Simulation summary

Sc$_{Co}$ in L10 CoPt (on 1 of 16 sublattice sites) was studied in DFT (PBEsol), where its mean density of states in a window of roughly ±0.4 eV centred on E$_F$ equals 1.122 states/eV per atom, its spin polarization near the Fermi level equals -56.36 %, its net spin magnetic moment per cell equals 33.23 Bohr magnetons and its maximum site-projected spin moment equals 1.942 Bohr magnetons.

Within hybrid DFT (HSE06), Ge$_{C}$ in cubic Ni$_3$ZnC (Pm$\bar{3}$m) (on 1 of 8 sublattice sites) is found to have a mean density of states in a window of roughly ±0.4 eV centred on E$_F$ of 0.310 states/eV per atom.

Within HSE03, neutral C$_{i}$ in tetragonal Au$_5$Ag (P4/mmm) (24 atoms per supercell) is found to have a mean density of states in a window of roughly ±0.4 eV centred on E$_F$ of 0.267 states/eV per atom.

Within hybrid DFT (HSE06), a neutral C interstitial in Y7Pt3 (P63mc) (40-atom cell) is found to have a mean density of states in a window of roughly ±0.4 eV centred on E$_F$ of 1.055 states/eV per atom.

TaMoN (P4/nmm) was studied in hybrid DFT (HSE06), where its mean density of states in a window of roughly ±0.4 eV centred on E$_F$ equals 0.216 states/eV per atom.

Within hybrid DFT (HSE06), tetragonal BaPtIn$_3$ (P4/nmm) is found to have a mean density of states in a window of roughly ±0.4 eV centred on E$_F$ of 0.411 states/eV per atom.

Sc$_{Y}$ (15-fold site) in hexagonal Y$_2$Co$_{12}$P$_7$ (P$\bar{6}$) (on 1 of 4 sublattice sites) was studied in DFT (PBEsol), where its mean density of states in a window of roughly ±0.4 eV centred on E$_F$ equals 0.700 states/eV per atom, its spin polarization near the Fermi level equals -8.39 %, its net spin magnetic moment per cell equals 9.309 Bohr magnetons and its maximum site-projected spin moment equals 0.714 Bohr magnetons.

Within rev-vdW-DF2, substitutional tin on the platinum site (Sn_Pt) in Ca2PtNiN (P4/mmm, No. 123) (site fraction 1/6) is found to have a mean density of states in a window of roughly ±0.4 eV centred on E$_F$ of 0.480 states/eV per atom.

Within hybrid DFT (HSE06), W2Re2SSe7 (P1) is found to have a mean density of states in a window of roughly ±0.4 eV centred on E$_F$ of 0.305 states/eV per atom.

cubic Co$_3$IrAl$_4$ (Im$\bar{3}$m) was studied in DFT (PBEsol), where its mean density of states in a window of roughly ±0.4 eV centred on E$_F$ equals 0.426 states/eV per atom.

Os$_{Fe}$ in tetragonal ScFeAl$_5$ (P4/mmm) (on 1 of 4 sublattice sites) was studied in SCAN, where its mean density of states in a window of roughly ±0.4 eV centred on E$_F$ equals 0.395 states/eV per atom.

orthorhombic IrSn$_3$Pb (Aem2) was studied in DFT (PBEsol), where its mean density of states in a window of roughly ±0.4 eV centred on E$_F$ equals 0.393 states/eV per atom and its ΔH$_{mix}$ relative to IrSn$_4$ (P4/nbm) and IrPb$_4$ (P4/nbm) equals 13.16 meV per atom.

A neutral Pt vacancy in VPtGa (Cmcm) (24-atom cell) was studied in mBEEF, where its mean density of states in a window of roughly ±0.4 eV centred on E$_F$ equals 0.612 states/eV per atom, its net spin magnetic moment per cell equals 0.000 Bohr magnetons and its maximum site-projected spin moment equals 2.138 Bohr magnetons.

Within r2SCAN+D3(BJ), CdI2-type HfTe$_2$ (remark: doubtful) is found to have a mean density of states in a window of roughly ±0.4 eV centred on E$_F$ of 0.179 states/eV per atom.

Within DFT (PBEsol), Ca4AgAuCu8As6 (I-42m) is found to have a mean density of states in a window of roughly ±0.4 eV centred on E$_F$ of 0.301 states/eV per atom and a ΔH$_{mix}$ relative to Ca$_2$AgCu$_4$As$_3$ (P$\bar{4}$m2) and Ca$_2$AuCu$_4$As$_3$ (P$\bar{4}$m2) of -0.064 meV per atom.

A neutral Y-on-Al antisite in MgYScAl (F-43m) (32-atom cell) was studied in DFT (r2SCAN), where its mean density of states in a window of roughly ±0.4 eV centred on E$_F$ equals 0.746 states/eV per atom.

Within DFT (PBEsol), tetragonal Hf$_2$PtPb (P4/mmm) is found to have a mean density of states in a window of roughly ±0.4 eV centred on E$_F$ of 0.834 states/eV per atom, a Hill-averaged shear modulus G$_H$ of 35.10 GPa, a VRH Young's modulus of 97.36 GPa, a ΔH$_{mix}$ relative to Hf$_3$Pb (Pm$\bar{3}$m) and Pt$_3$Pb (Pm$\bar{3}$m) of -314.4 meV per atom, a Poisson's ratio (Hill) of 0.387 and a v$_L$ (polycrystal) of 3.431 km s⁻¹.

Hf substituting for Zr in ZrTe3 (P21/m) (1 in 8) was studied in vdW-DF2 (remark: doubtful), where its mean density of states in a window of roughly ±0.4 eV centred on E$_F$ equals 0.304 states/eV per atom.

VMn2Al5 (I4/mmm) was studied in DFT (PBEsol), where its mean density of states in a window of roughly ±0.4 eV centred on E$_F$ equals 0.514 states/eV per atom, its spin polarization near the Fermi level equals -29.11 % and its maximum site-projected spin moment equals 2.125 Bohr magnetons.

Within rVV10, Cl$_{Se}$ (next to 3 Zr) in trigonal ZrPtSe$_2$Te$_2$ (P3m1) (on 1 of 8 sublattice sites) is found to have a mean density of states in a window of roughly ±0.4 eV centred on E$_F$ of 0.341 states/eV per atom.

Within DFT (PBEsol), Cl$_{O}$ (site 1 of 4) in orthorhombic Bi$_2$Fe$_4$O$_9$ (Pbam) (on 1 of 18 sublattice sites) (remark: not the ground state) is found to have a mean density of states in a window of roughly ±0.4 eV centred on E$_F$ of 0.559 states/eV per atom, a spin polarization near the Fermi level of -74.75 %, a net spin magnetic moment per cell of 23 Bohr magnetons and a maximum site-projected spin moment of 3.466 Bohr magnetons.

Sb substituting for Si in ZrNi2Si2 (I4/mmm) (1 in 10) was studied in DFT (PBEsol), where its mean density of states in a window of roughly ±0.4 eV centred on E$_F$ equals 0.578 states/eV per atom.

Within hybrid DFT (HSE06), orthorhombic Pd$_2$Se$_3$ (Pbcn) is found to have a mean density of states in a window of roughly ±0.4 eV centred on E$_F$ of 0.419 states/eV per atom.

Within DFT (r2SCAN), the neutral aluminum vacancy (V_Al) (site 4 of 4) in NbMoAg2Al4 (Pmm2, No. 25) (supercell size: 32 atoms) is found to have a mean density of states in a window of roughly ±0.4 eV centred on E$_F$ of 0.686 states/eV per atom.

Br substituting for Se (site 6 of 9) in Ti2Sn3SSe9 (P1) (1 in 18) was studied in HSE06+D3(BJ), where its mean density of states in a window of roughly ±0.4 eV centred on E$_F$ equals 0.083 states/eV per atom.

Within DFT (LDA), triclinic In$_3$Se$_2$S$_2$ (P$\bar{1}$) is found to have a mean density of states in a window of roughly ±0.4 eV centred on E$_F$ of 0.201 states/eV per atom.

cubic Hf$_2$Pd (Fd$\bar{3}$m) was studied in DFT (LDA), where its mean density of states in a window of roughly ±0.4 eV centred on E$_F$ equals 1.119 states/eV per atom.

La3PdPtGe4 (Cm) was studied in DFT (PBEsol), where its mean density of states in a window of roughly ±0.4 eV centred on E$_F$ equals 0.545 states/eV per atom and its ΔH$_{mix}$ relative to La$_3$Pt$_2$Ge$_4$ (C2/m) and La$_3$Pd$_2$Ge$_4$ (C2/m) equals 0.318 meV per atom.

Neutral B$_{i}$ in monoclinic BaPdSb$_2$ (P2$_1$/m) (32 atoms per supercell) was studied in MGGAC, where its mean density of states in a window of roughly ±0.4 eV centred on E$_F$ equals 0.361 states/eV per atom.

Within DFT (r2SCAN), Fe3Co4Ni5 (P-4m2) is found to have a mean density of states in a window of roughly ±0.4 eV centred on E$_F$ of 0.656 states/eV per atom, a spin polarization near the Fermi level of -61.00 % and a maximum site-projected spin moment of 2.963 Bohr magnetons.

C$_{N}$ in cubic Mg$_4$VN$_4$ (P$\bar{4}$3m) (x_C = 25%) was studied in DFT (LDA), where its mean density of states in a window of roughly ±0.4 eV centred on E$_F$ equals 0.014 states/eV per atom, its net spin magnetic moment per cell equals 0.000 Bohr magnetons and its maximum site-projected spin moment equals 0.000 Bohr magnetons.

Within hybrid DFT (HSE06), tetragonal CaSc$_2$In$_9$ (P4/mmm) is found to have a mean density of states in a window of roughly ±0.4 eV centred on E$_F$ of 0.402 states/eV per atom.